Simulation summary

## low-temperature tetragonal NiLa₂O₄
r2SCAN results
magnetic moment: 0.00 μB per atom